Computed values

Within ωB97M-V/SMD//B3LYP-D4, the aqueous cleavage of the Ge-Ge bond of Ge(GeH3)(OH)2-GeH3 (a cluster model of germanium) by OH⁻ (3 further explicit waters, etchant at 1 mol/L, associative path) (remark: this method missed its lab check) is found to have a free energy of the pre-reaction complex with respect to the isolated reactants at 25 °C of 15.1 kJ mol⁻¹, a free energy of TS1 (Ge–O formation with H transfer) relative to the isolated reactants at 25 °C of 39.8 kJ mol⁻¹, a free energy of intermediate 1 (adduct) at 25 °C with respect to the separated reactants of 28.3 kJ mol⁻¹, a Gibbs energy change from the separated reactants to transition state 2 (Ge–Ge bond scission) at 25 °C of 58.4 kJ mol⁻¹, a Gibbs free energy of the second intermediate (bond cleaved, new group on the central atom) relative to the separated reactants at 25 °C of 45.0 kJ mol⁻¹ and a ΔG(separated reactants → H-transfer TS3) at 25 °C of 74.5 kJ mol⁻¹. Within LC-ωPBE-D3(BJ)/SMD//B3LYP-D4, the aqueous cleavage of the Si-H bond of Si(SiH3)(PH2)(OH)-H (a cluster model of silicon with phosphorus) by HF2⁻ (associative attack at 1 molar etchant, with 3 more water molecules included explicitly) (remark: this method missed its lab check) is found to have a free energy of the pre-reaction complex with respect to the isolated reactants at 25 °C of 26.3 kJ mol⁻¹, a ΔG of TS1 for Si-F bond formation at 25 °C with respect to the separate reactants of 58.5 kJ mol⁻¹, a free energy of the adduct intermediate relative to the isolated reactants at 25 °C of 37.7 kJ mol⁻¹, a G(TS2) − G(separated reactants) for the Si–H bond-breaking and H-transfer step at 25 °C of 65.1 kJ mol⁻¹ and a free energy of the product complex with respect to the isolated reactants at 25 °C of -70.3 kJ mol⁻¹. the aqueous cleavage of the Si-O bond of SiF3-OSi(OH)3 (a cluster model of SiO2) by water (helped by H3PO4) (3 further explicit waters, etchant at 1 mol/L, associative path) was studied in ωB97M-V/SMD//B3LYP-D4 (remark: this method missed its lab check), where its free energy of the pre-reaction complex with respect to the isolated reactants at 25 °C equals 13.6 kJ mol⁻¹, its free energy of intermediate 1 (adduct) at 25 °C with respect to the separated reactants equals 11.4 kJ mol⁻¹, its ΔG_TS2 relative to the free reactants (Si-O bond forming, T = 25 °C) equals 37.5 kJ mol⁻¹, its G_rel of intermediate 2 (adduct, 25 °C, reference: reactants at infinite separation) equals 19.4 kJ mol⁻¹, its Gibbs energy of the third reaction intermediate (adduct) minus the summed Gibbs energies of the individual reactants at 25 °C equals 30.6 kJ mol⁻¹ and its ΔG_TS4 relative to the sum of the isolated reactants (Si-O scission, T = 25 °C) equals 39.8 kJ mol⁻¹. the aqueous cleavage of the Sn-O bond of Sn(OH)3-OSi(OH)3 (a cluster model of a silicate of Sn) by acid hydrolysis with H3O⁺ (3 further explicit waters, etchant at 1 mol/L, hydrolysis) was studied in ωB97M-V/SMD//B3LYP-D4 (remark: this method missed its lab check; includes the metal's uptake of water; the metal may hold too few waters; forms with a further bridge, which can be much lower, were left out), where its free energy of the pre-reaction complex with respect to the isolated reactants at 25 °C equals -42.9 kJ mol⁻¹, its ΔGTS relative to the free reactants for Sn–O bond scission at 25 °C equals 2.2 kJ mol⁻¹ and its free energy of the product complex with respect to the isolated reactants at 25 °C equals -8.3 kJ mol⁻¹.